{"formula": "HfSiO4", "sg": "I41/amd", "case": "Si on Hf's site next to interstitial H, charge +1, atom: Si with 5 O at 1.69 to 1.96 Å and 1 Si at 2.53 Å, part of the defect", "xc": "PBEsol ΔSCF on r2SCAN geometries", "remark": "such values missed their lab check; the frozen core may make Si's shifts 10 to 20% too large", "Si 2p BE shift vs. pristine crystal [eV]": 2.47}
{"formula": "a-InGaZnO₄ model prepared by cooling at 3 K/ps", "case": "O atom (neighbours Ga at 1.87 Å (which has 4 O), Zn at 2.09 Å (4 O), In at 2.15 Å (5 O), In at 2.27 Å (6 O); 2.25 Å from the defect) at an O vacancy (charge +2; the missing O was bonded to 2 In, 1 Ga and 1 Zn; nearest metals In at 2.0 Å, Zn at 2.1 Å, Ga at 2.3 Å, In at 2.8 Å and In at 2.8 Å)", "xc": "r2SCAN with a full core hole", "remark": "such values missed their lab check; a learned potential made the glass; includes a lasting rearrangement of the glass", "E_onset(with defect) − E_onset(without defect) for the same atom's O K-edge absorption [eV]": 0.41, "O K-edge absorption centroid shift relative to the same atom without the defect [eV]": -0.21}
{"formula": "cleavage of the Ge–Si bond by aqueous OH⁻ in the Ge(SiH₃)(OH)₂-SiH₃ cluster model of SiGe", "case": "1 further explicit water, etchant at 1 mol/L, associative path", "xc": "r2SCAN-D4/SMD//B3LYP-D4", "remark": "this method missed its lab check; with so few waters the barrier may be far off; ωB97M-V's barriers for Ge and SiGe are far above those from measured etch rates", "free energy of activation ΔG_act (25 °C, max. rise from reactants or any prior minimum) [kJ mol⁻¹]": 69.1, "per-bond log10 TST rate (rate in s⁻¹) for 1 M etchant at T = 25 °C": 0.7}
{"formula": "Al1 Cu1", "sg": "C2/m", "case": "added Al atom, on the Cu sublattice, displacing the host Cu, monoclinic cell with β = 125°", "xc": "RPBE + defect scattering theory", "remark": "not checked against measurements; less reliable, as a host atom has left its site", "Tr(Δρ0)/(3c) (c → 0) [μΩ cm per at.%]": 6.57}
{"formula": "InMe3 adsorbed on bare tetragonal SrTiO3(001), TiO2-ended", "case": "coverage 0.83 per nm², reacted: split into InCH3 (on O) and 2 × CH3 (on Ti), 2 In-C bonds opened", "xc": "ωB97M-V//r2SCAN+rVV10", "remark": "not checked against measurements; the real surface's reconstruction is left out", "reactive adsorption energy relative to the gas-phase molecule (negative = exothermic) [eV]": -2.09}
{"formula": "reaction Ru(Me-amd)2(CO)2* → Ru(Me-amd)(CO)2* + Me-amd* on Al-terminated RuAl(100) precovered with 1.9 CH3CH(CH2)CH3 per nm²", "case": "1.61 nm² cell, Me-amd: N,N'-dimethylacetamidinate", "xc": "rev-vdW-DF2", "remark": "this method missed its lab check on clean surfaces' barriers; the barrier may be far too high, as the path may not begin at the reactant's lowest pose; the clean surface was searched harder than the layer; DFT didn't follow the whole path; the clean surface's value is doubtful; it binds differently on the clean surface", "change in transition-state energy from the clean surface, with both energies relative to the gas [eV]": -0.43}
{"formula": "substitutional Ga on the As site near the interface of HfO₂ on GaAs(110)", "case": "interface 1, upper (110) surface of GaAs adjoining HfO₂: site 3.1 Å within GaAs, bonded to 4 Ga", "xc": "TASK", "remark": "one site in one model; one charge is only metastable; the same calculation in HSE06 missed its lab check", "ε(+1/0) − E_VBM, GaAs [eV]": -0.03}
{"formula": "(Ca, Ge) co-doped layered hexagonal GaN with 4.17% Ca and 4.17% Ge on the cation sites, layers held flat", "case": "fully relaxed, single Ga₄₄Ca₂Ge₂N₄₈ SQS", "xc": "r2SCAN+rVV10", "V per cation [Å^3]": 22.47, "c/a": 1.403}
{"formula": "amorphous In-Ga oxide (In:Ga = 3:1)", "case": "In atom (bonded to 6 O at 2.12 to 2.36 Å), defect-free, quenched sample 5", "xc": "LAK on r2SCAN geometries", "remark": "such values missed their lab check, which had only other elements; a learned potential made the glass", "¹¹⁵In NMR quadrupolar coupling parameter C_Q [MHz]": -154}
{"formula": "HCl* dissociation to Cl* + H* on Si-terminated NbSi₂(10-12) at a preadsorbed F density of 13.7 nm⁻²", "case": "supercell area of 1.53 nm²", "xc": "RPBE//rev-vdW-DF2", "remark": "the surface itself rearranges; the layer rearranges into a higher form than its reference, and a lower one may exist; may include a further rebuilding of the surface; the clean surface was searched harder than the layer; the clean surface's value is doubtful", "change in transition-state energy from the clean surface, with both energies relative to the gas [eV]": 0.56}
{"formula": "Mg/W-codoped Hf₀.₅Zr₀.₅O₂ in the antipolar Pbca phase, 6.25 cation% Mg and 6.25 cation% W", "case": "fully relaxed, single Hf₁₄Zr₁₄Mg₂W₂O₆₄ SQS", "xc": "DFT (PBEsol)", "remark": "not checked against measurements", "relative energy (polar Pca2_1 phase = 0) [meV per formula unit]": -8.6}
{"formula": "α-Al2O3", "sg": "R-3c", "case": "La on Al's site next to Y on Al's site, charge +2, spin 1, about C1 symmetry, nucleus: O with 3 Al at 1.88 to 1.97 Å, 1 O at 2.14 Å and 1 Y at 2.52 Å, 7.27 Å from the atom with the most spin", "xc": "DD-PBE0 on HSE06 geometries", "isotropic ¹⁷O hyperfine constant A_iso [MHz]": -34.0, "¹⁷O dipolar hyperfine coupling T (A∥ = a_iso + 2T) [MHz]": -43.4, "quadrupolar coupling constant χ of oxygen-17 [MHz]": -8.58, "spin density integrated over the atom's Voronoi cell [electrons]": 0.531}